Hf in P6$_3$/mmc, No. 194, B interstitial defect, lowest-energy site, B coordinated by 6 Hf, relative to α-rhombohedral B / PBEsol on rescaled r2SCAN geometries (remark: the same calculation in r2SCAN missed its lab check on heats of solution) / heat of solution without zero-point correction -0.41 eV
niobium carbide NbC in Fm$\bar{3}$m, No. 225, Ni atom occupying a Nb lattice site, rich limits from the elemental reference phases or the onset of spontaneous vacancy formation, neglecting secondary compound phases / optB86b-vdW on r2SCAN geometries (remark: not checked against measurements) / dissolution energy of Ni from bulk Ni (Nb-rich) 2.77 eV / dissolution energy of Ni from bulk Ni (C-rich) 2.65 eV
amorphous-phase SnO$_2$, one He atom, most favorable site in one cell, center to nearest glass atom 2.41 Å before insertion, shortest contact after insertion 2.47 Å for He–O / rev-vdW-DF2 on r2SCAN+rVV10 geometries (remark: not checked against measurements; a learned potential made the glass) / energy of solution from the gas phase (negative if energetically favourable) 0.15 eV
Li_i in amorphous GeS$_2$, q = +1, E$_F$ = E$_g$/2 above the VBM, average of the lowest-energy sites of all cells / DD-PBE0 on r2SCAN geometries (remark: not checked against measurements; a learned potential made the glass; the guest binds to a flaw of the glass in some cells; the glass settled further in some cells) / incorporation energy relative to an isolated Li atom -3.29 eV
Rh interstitial in a-SiBCN with 8% H, q = +1, E$_F$ = E$_g$/2 above the VBM, average of the lowest-energy sites of all cells / DD-PBE0 on r2SCAN geometries (remark: not checked against measurements; the glass is a bond-switching model; the guest binds to a flaw of the glass in some cells; charge or spin leaves the guest in some cells; the glass settled further in some cells) / incorporation energy relative to an isolated Rh atom -4.79 eV
Ga_i in amorphous TiN, starting positions at the largest voids, after relaxation, mean over sites / RPBE on r2SCAN geometries (remark: not checked against measurements; a learned potential made the glass; an estimate, as the glass settled further at some sites; the glass settled further at some sites) / E$_{sol}$ vs. bulk Ga 1.55 eV
Y_i in amorphous W$_{50}$Si$_{20}$N$_{30}$, starting positions at the largest voids, after relaxation, mean over sites / PBEsol on r2SCAN geometries (remark: not checked against measurements; a learned potential made the glass; an estimate, as the glass settled further at some sites) / E$_{sol}$ vs. bulk Y -1.49 eV
amorphous-phase GeSe, one Ar atom, most favorable site in one cell, center to nearest glass atom 3.42 Å before insertion, shortest contact after insertion 3.55 Å for Ar–Se / rev-vdW-DF2 on r2SCAN+rVV10 geometries (remark: not checked against measurements; a learned potential made the glass) / energy of solution from the gas phase (negative if energetically favourable) -0.21 eV
titanium aluminum carbide Ti$_2$AlC in P6$_3$/mmc, No. 194, Cd atom occupying a C lattice site / r2SCAN (remark: not checked against measurements) / heat of solution of cadmium (references: bulk Cd, diamond-phase carbon) 8.29 eV
TiC in Fm-3m, Ir on Ti's site / PBEsol on r2SCAN geometries (remark: not checked against measurements) / heat of solution of iridium (references: bulk Ir and bulk Ti) 3.60 eV
titanium silicide TiSi$_2$ in Cmcm, No. 63, Sn atom occupying a Si lattice site, energetically preferred site among the inequivalent ones / PBEsol on r2SCAN geometries (remark: not checked against measurements) / heat of solution of tin (references: bulk Sn and bulk Si) 1.45 eV
AuAl2 in Fm-3m, Y on Au's site, rich limits set by the pure elements or spontaneous vacancies, ignoring other compounds / optB86b-vdW on r2SCAN geometries (remark: not checked against measurements) / dissolution energy of Y from bulk Y (Au-rich) 3.01 eV / dissolution energy of Y from bulk Y (Al-rich) 1.69 eV
tantalum nitride Ta$_2$N in P$\bar{3}$1m, No. 162, Pt atom occupying a Ta lattice site / RPBE on r2SCAN geometries (remark: not checked against measurements) / heat of solution of platinum (references: bulk Pt and bulk Ta) 2.25 eV
molybdenum nitride MoN in Pnma, No. 62, F trapped at a vacancy of N, F adjacent to 6 Mo and 2 N, including the cost of creating the vacancy, HF as F source with H$_2$ as by-product, elemental reservoir for the removed N / r2SCAN+rVV10 on rescaled r2SCAN geometries (remark: not checked against measurements; the defect's cell may have distorted, which slightly raises its energy) / heat of solution without zero-point correction 2.86 eV / heat of solution with the ZPE correction calculated in r2SCAN 2.80 eV
intermetallic RhAl in Pm$\bar{3}$m, No. 221, Cu atom occupying an Al lattice site / RPBE on r2SCAN geometries (remark: not checked against measurements) / heat of solution of copper (references: bulk Cu and bulk Al) 1.30 eV
Ta in Im$\bar{3}$m, No. 229, Hf substitutional / r2SCAN (remark: not checked against measurements) / E$_{sol}$(Hf) vs. bulk Hf 0.45 eV